Calculated properties

compound & space group & system & theory & remark & result \\
\hline
TiMo$_2$Mn & No. 216 & Ni atom occupying a Mn lattice site, 1 out of 8 & r²SCAN & - & density of states within about 0.4 eV of the Fermi energy 0.688 states/eV per atom \\
Ca2MgTl4Al2 & C2/m & - & BEEF-vdW & - & 589 nm reflectivity 69.63 %; refractive index at a wavelength of 589 nm 2.462; extinction coefficient at 589 nm 4.522; refractive index at a wavelength of 193 nm 0.350; extinction coefficient at 193 nm 1.717 \\
LaFeO$_3$ & No. 167 & (11$\bar{2}$0) surface plane, film thickness 10.9 Å & r²SCAN & - & density of states within about 0.2 eV of the Fermi energy 0.329 states/eV per atom; spin polarization around the Fermi energy -48.47 %; largest atomic spin magnetic moment 3.574 μ_B \\
Ti3Al7 & C2/m & (110) surface, 15.0 Å film & EAM (force field) & - & E$_{surf}$ 1.14 J m⁻² \\
MgLa$_{12}$In$_3$ & No. 123 & - & PBEsol & - & density of states within about 0.4 eV of the Fermi energy 1.268 states/eV per atom; shear modulus (VRH average) 21.23 GPa; aggregate Young's modulus Y (VRH) 54.21 GPa; elastic stiffness constant C$_{11}$ 60.77 GPa; elastic stiffness constant C$_{12}$ 30.74 GPa; elastic stiffness constant C$_{13}$ 30.00 GPa \\
Pt & - & (111) film, about 9 Å thick, with Ni for the outermost Pt & HISS & doubtful: the cells may be in different spin or electronic states, so their differences needn't come from the stated change & density of states within about 0.2 eV of the Fermi energy 0.373 states/eV per atom; spin polarization around the Fermi energy -15.41 %; largest atomic spin magnetic moment 0.981 μ_B \\
orthorhombic Co$_2$Si & - & Pt atom occupying a Co lattice site (site 1 of 2), 1 out of 16 & PBEsol+DMFT & - & maximum PM-phase persistent d-shell moment 0.320 μ_B; maximum short-time (τ = 0) d-shell moment 1.419 μ_B \\
TiRu$_6$Al$_5$ & No. 65 & (0 1 0) surface plane, film thickness 6.3 Å & PET-MAD-S 1.6 (machine-learned potential) & - & E$_{surf}$ 2.38 J m⁻² \\
TiCoSn & No. 194 & (11$\bar{2}$0) surface plane, film thickness 8.8 Å & HSE06 & doubtful: it includes the strain energy of another functional's geometry & E$_{surf}$ 1.63 J m⁻² \\
Sc$_2$ZrN$_3$ & No. 164 & Ti atom occupying a Zr lattice site, 1 out of 4 & HSE06 & - & density of states within about 0.4 eV of the Fermi energy 0.154 states/eV per atom \\
Ga$_5$AlAs$_3$Sb$_3$ & No. 8 & neutral F interstitial, relative to the pure elements, supercell of 36 atoms & PBEsol & - & ΔE$_f$ -2.75 eV \\
Ti$_3$MoGa$_2$ & No. 123 & (1 1 0) surface plane, film thickness 9.0 Å & HSE06 & - & calculated band gap 0.00 eV \\
Zr$_2$S$_3$Se & - & P atom occupying a S lattice site (site 1 of 3) in a sheet, 1 out of 18 & r²SCAN & - & calculated maximum bandgap in the neighbourhood of the Fermi energy 1.095 eV; calculated ε(lowest unoccupied) − ε(highest occupied) 0.000 eV \\
HfWTi$_2$O$_8$ & No. 115 & N atom occupying an O lattice site (next to 1 Ti and 2 W), 12.5% N substitution & PBEsol & - & density of states within about 0.4 eV of the Fermi energy 0.383 states/eV per atom \\
Rb$_2$LiIrH$_6$ & No. 164 & (11$\bar{2}$0) surface plane, film thickness 5.9 Å & PBEsol & - & conduction band minimum below the vacuum level 1.43 eV \\
In3Al4As7 & Cm & neutral H interstitial, 42-atom cell, from the pure elements & SCAN+rVV10 & doubtful: it includes the strain energy of another functional's geometry & ΔE$_f$ 1.58 eV \\
InGaSe$_2$ & No. 51 & - & rVV10 & - & volume 28.5 Å³/atom \\
SnSi4CGe4 & I-4m2 & B substituting for C, 1 in 5 & r²SCAN & - & unit-cell parameter a 3.813 Å; cell length c 27.65 Å; mean dopant-site bond length (CN = 4) 2.222 Å; atomic volume change ΔΩ/Ω$_0$ 0.626 % \\
Zn$_5$Se$_3$Te$_2$ & No. 160 & (11$\bar{2}$0) surface plane, film thickness 4.1 Å & HSE06 & - & ionization energy 6.20 eV \\
CdZn$_7$O$_8$ & No. 25 & neutral Zn vacancy (site 4 of 4), 32 atoms/cell & r²SCAN & doubtful: the moment doesn't fit the electron count, so bands are partly filled on this k-mesh & total magnetic moment per cell 1.868 μ_B; largest atomic spin magnetic moment 0.366 μ_B \\
BaMnZnSe$_3$ & No. 63 & Sb atom occupying a Se lattice site (6-fold site), 1 out of 18 & HSE06 & not the ground state & calculated maximum bandgap in the neighbourhood of the Fermi energy 0.643 eV; total magnetic moment per cell 29 μ_B; largest atomic spin magnetic moment 4.663 μ_B \\
Lu$_2$Ni$_2$In & No. 127 & (1 0 0) surface plane, film thickness 10.8 Å & HSE06 & doubtful: it includes the strain energy of another functional's geometry & E$_{surf}$ 1.41 J m⁻² \\
Mg2CdZnO4 & Pm & Ag substituting for Cd (site 1 of 2), 1 in 4 & HSE06 & - & substitution energy E$_{sub}$ 3.22 eV \\
CsLaTe$_2$ & No. 160 & (11$\bar{2}$0) surface plane, film thickness 9.3 Å & HSE06 & - & E$_{surf}$ 0.37 J m⁻² \\